Relaxed structures from a DFT study of Sn on Zn's site next to a vacancy of O in ZnO (P63mc)

They can include metastable forms and reference structures, such as a clean host or a free molecule. Learned potentials proposed many of the starting structures, and made any amorphous part.

A periodic cell (O69SnZn69, charge +2), relaxed in HSE06:
139
Lattice="0 11.2562 -5.221 8.1234 -8.4421 -5.221 -8.1234 -8.4421 -5.221" pbc="T T T"
O 0.004 -9.376 -13.675
O 0.013 -3.755 -13.688
Zn 0.003 -7.506 -13.056
Zn -1.624 -4.682 -13.066
Zn -3.25 -1.884 -13.072
Zn 0.012 -1.882 -13.06
Zn 1.607 -4.7 -13.023
Zn 3.255 -1.852 -13.019
O 0.017 -13.14 -11.068
O -1.61 -10.325 -11.056
O 1.638 -10.306 -11.076
O 0.021 -7.499 -11.07
O 3.263 -7.493 -11.087
O -1.619 -4.667 -11.077
O 1.626 -4.681 -11.057
O -3.25 -1.861 -11.084
O 3.253 -1.878 -11.05
O -0.009 -1.849 -11.074
O 1.625 0.933 -11.074
O 4.873 0.926 -11.06
O -4.808 0.995 -11.06
O -1.691 0.994 -11.061
O -3.25 -7.499 -10.997
Sn -3.249 2.236 -10.582
Zn -1.619 -12.211 -10.455
Zn 0.014 -9.374 -10.454
Zn -1.582 -6.534 -10.495
Zn -3.25 -3.742 -10.461
Zn -0.04 -15.008 -10.448
Zn 1.614 -12.162 -10.449
Zn 1.643 -6.559 -10.438
Zn 0.004 -3.73 -10.444
Zn 3.248 -3.748 -10.418
Zn -4.863 -0.952 -10.443
Zn -1.637 -0.952 -10.443
Zn 1.628 -0.942 -10.435
Zn 4.873 -0.937 -10.408
Zn -6.547 1.873 -10.437
Zn 0.047 1.873 -10.437
Zn 3.259 1.863 -10.428
Zn 6.487 1.864 -10.429
O -1.619 -12.203 -8.459
O 1.636 -12.201 -8.467
O 0.008 -9.383 -8.456
O 3.254 -9.38 -8.464
O -4.892 -6.556 -8.465
O -1.608 -6.557 -8.464
O 1.633 -6.565 -8.456
O -6.499 -3.744 -8.46
O -3.25 -3.748 -8.471
O -0.001 -3.745 -8.459
O -4.868 -0.928 -8.472
O -1.632 -0.928 -8.472
O 1.619 -0.935 -8.455
O -6.488 1.881 -8.469
O -3.25 1.896 -8.547
O -0.013 1.881 -8.47
O 1.61 4.687 -8.467
O 4.873 4.688 -8.463
O -3.25 -9.4 -8.446
O 4.873 -6.565 -8.449
O 3.249 -3.751 -8.442
O 6.497 -3.751 -8.442
O 4.873 -0.931 -8.42
O 3.249 1.873 -8.438
O 6.497 1.873 -8.438
O -4.87 4.687 -8.45
O -1.631 4.688 -8.45
Zn -3.25 -7.491 -8.239
Zn -4.908 -10.343 -7.894
Zn -1.592 -10.343 -7.894
Zn 0.023 -7.508 -7.857
Zn -4.876 -4.667 -7.855
Zn -1.625 -4.667 -7.855
Zn 1.644 -10.323 -7.841
Zn 4.873 -10.314 -7.824
Zn 3.255 -7.509 -7.83
Zn 1.622 -4.688 -7.836
Zn 4.873 -4.69 -7.823
Zn -6.497 -1.869 -7.839
Zn -3.25 -1.875 -7.836
Zn -0.004 -1.87 -7.839
Zn 3.24 -1.877 -7.83
Zn 6.506 -1.877 -7.83
Zn -4.891 0.924 -7.83
Zn -1.608 0.924 -7.83
Zn 1.62 0.935 -7.836
Zn 4.873 0.943 -7.802
Zn 0.016 3.742 -7.802
Zn -3.25 3.785 -7.778
Zn 3.247 3.76 -7.845
Zn -1.632 6.591 -7.798
Zn 1.611 6.561 -7.839
O -6.502 -7.515 -5.86
O 0.001 -7.516 -5.861
O -4.861 -4.694 -5.859
O -1.64 -4.695 -5.859
O -3.25 -1.877 -5.857
O -0.015 -1.865 -5.854
O -1.639 0.949 -5.866
O 3.241 3.775 -5.856
O 1.632 6.593 -5.853
O -0.001 9.375 -5.852
O 3.252 -7.522 -5.845
O 6.494 -7.522 -5.845
O 1.606 -4.698 -5.847
O 4.873 -4.696 -5.838
O 3.233 -1.884 -5.835
O 1.602 0.942 -5.849
O -3.25 3.752 -5.836
O -0.003 3.761 -5.836
O -1.63 6.565 -5.829
Zn 4.873 -0.979 -5.277
Zn 3.204 1.908 -5.275
Zn 1.662 -6.567 -5.227
Zn 4.873 -6.575 -5.227
Zn 3.242 -3.769 -5.234
Zn -3.25 -3.731 -5.207
Zn 0.008 -3.72 -5.228
Zn -4.864 -0.927 -5.224
Zn -1.636 -0.927 -5.223
Zn 1.609 -0.933 -5.233
Zn -3.25 1.878 -5.2
Zn -0.019 1.883 -5.218
Zn -1.624 4.694 -5.197
Zn 1.619 4.713 -5.223
Zn -0.005 7.501 -5.214
Zn -5.097 -6.438 -5.134
Zn -1.407 -6.441 -5.135
O -3.25 -3.755 -3.234
O -0.013 -3.759 -3.246
O 3.242 -3.761 -3.238
O -1.632 -0.938 -3.243
O 1.615 -0.941 -3.235
O -0.009 1.877 -3.235
Zn -0.021 -1.881 -2.62
Zn -1.632 0.933 -2.609
Zn 1.601 0.935 -2.636
Zn 0.001 3.755 -2.615

A periodic cell (O69SnZn69, charge +2), relaxed in DD-r2SCAN (23.1% exact exchange):
139
Lattice="0 11.1744 -5.1763 8.0644 -8.3808 -5.1763 -8.0644 -8.3808 -5.1763" pbc="T T T"
O 0.004 -9.309 -13.561
O 0.015 -3.731 -13.575
Zn -1.611 -4.649 -12.96
Zn -3.226 -1.873 -12.968
Zn 0.014 -1.871 -12.956
Zn 0.007 -7.452 -12.949
Zn 1.599 -4.667 -12.918
Zn 3.233 -1.844 -12.913
O 0.02 -13.047 -10.976
O -1.596 -10.252 -10.961
O 1.629 -10.233 -10.985
O 0.023 -7.446 -10.978
O 3.241 -7.438 -10.998
O -1.606 -4.632 -10.986
O 1.615 -4.647 -10.966
O 3.232 -1.867 -10.958
O -3.226 -1.844 -10.996
O -0.009 -1.833 -10.985
O 1.616 0.923 -10.983
O 4.838 0.916 -10.968
O -4.769 0.993 -10.971
O -1.682 0.992 -10.971
O -3.226 -7.445 -10.895
Sn -3.226 2.234 -10.505
Zn -0.035 -14.903 -10.365
Zn -1.604 -12.126 -10.371
Zn 1.607 -12.076 -10.368
Zn 0.017 -9.308 -10.369
Zn -1.566 -6.485 -10.41
Zn 1.634 -6.511 -10.354
Zn -3.226 -3.712 -10.38
Zn 0.005 -3.7 -10.362
Zn -4.828 -0.939 -10.364
Zn -1.625 -0.94 -10.364
Zn 1.618 -0.938 -10.351
Zn -6.5 1.855 -10.357
Zn 0.048 1.855 -10.357
Zn 3.224 -3.722 -10.33
Zn 4.838 -0.932 -10.32
Zn 3.236 1.846 -10.341
Zn 6.44 1.846 -10.341
O -3.226 1.885 -8.484
O -1.605 -12.118 -8.39
O 1.627 -12.116 -8.4
O -3.226 -9.334 -8.373
O 0.01 -9.317 -8.386
O 3.233 -9.313 -8.396
O -4.86 -6.508 -8.396
O -1.593 -6.509 -8.395
O 1.624 -6.518 -8.387
O 4.838 -6.519 -8.375
O -6.453 -3.716 -8.392
O -3.226 -3.72 -8.406
O 0 -3.716 -8.392
O 3.226 -3.724 -8.369
O 6.451 -3.724 -8.369
O -4.832 -0.919 -8.407
O -1.621 -0.919 -8.407
O 1.608 -0.928 -8.385
O -6.438 1.866 -8.403
O -0.014 1.867 -8.403
O 3.226 1.857 -8.365
O 6.451 1.857 -8.365
O -4.83 4.65 -8.383
O -1.622 4.65 -8.383
O 1.597 4.65 -8.399
O 4.838 4.651 -8.394
O 4.838 -0.924 -8.346
Zn -3.226 -7.436 -8.18
Zn -4.874 -10.271 -7.832
Zn -1.579 -10.271 -7.832
Zn 1.635 -10.252 -7.781
Zn 4.838 -10.243 -7.761
Zn 0.025 -7.454 -7.795
Zn 3.232 -7.458 -7.765
Zn 1.61 -4.654 -7.774
Zn 4.838 -4.657 -7.759
Zn -4.84 -4.632 -7.796
Zn -1.613 -4.632 -7.795
Zn -6.447 -1.855 -7.779
Zn -3.226 -1.861 -7.778
Zn -0.006 -1.855 -7.779
Zn 3.216 -1.863 -7.764
Zn 6.461 -1.863 -7.764
Zn -4.851 0.919 -7.771
Zn -1.601 0.919 -7.77
Zn 1.605 0.929 -7.774
Zn 3.222 3.732 -7.784
Zn 1.597 6.51 -7.78
Zn 4.838 0.936 -7.731
Zn 0.012 3.714 -7.742
Zn -3.226 3.754 -7.708
Zn -1.621 6.538 -7.737
O -6.451 -7.463 -5.814
O -0.002 -7.464 -5.815
O 3.228 -7.471 -5.795
O 6.448 -7.471 -5.796
O -4.823 -4.661 -5.816
O -1.63 -4.662 -5.815
O 1.591 -4.667 -5.8
O 4.838 -4.664 -5.788
O -3.226 -1.862 -5.814
O -0.017 -1.852 -5.809
O 3.208 -1.872 -5.784
O -1.629 0.943 -5.821
O 1.589 0.934 -5.802
O -3.226 3.723 -5.782
O -0.003 3.734 -5.79
O 3.217 3.749 -5.81
O -1.62 6.514 -5.782
O 1.62 6.548 -5.808
O -0.003 9.304 -5.807
Zn 1.646 -6.523 -5.189
Zn 4.838 -6.531 -5.188
Zn -3.226 -3.701 -5.17
Zn 0.004 -3.696 -5.191
Zn 3.216 -3.745 -5.195
Zn 4.838 -0.976 -5.233
Zn -4.827 -0.919 -5.185
Zn -1.625 -0.919 -5.185
Zn 1.595 -0.927 -5.192
Zn -3.226 1.862 -5.154
Zn -0.021 1.869 -5.178
Zn 3.178 1.896 -5.235
Zn -1.612 4.659 -5.153
Zn 1.607 4.681 -5.186
Zn -0.006 7.444 -5.175
Zn -5.044 -6.399 -5.104
Zn -1.41 -6.401 -5.104
O -3.226 -3.73 -3.211
O -0.016 -3.735 -3.223
O 3.217 -3.737 -3.214
O -1.621 -0.932 -3.22
O 1.602 -0.936 -3.21
O -0.011 1.863 -3.211
Zn -0.023 -1.871 -2.604
Zn -1.62 0.923 -2.589
Zn 1.587 0.927 -2.619
Zn 0.002 3.727 -2.598
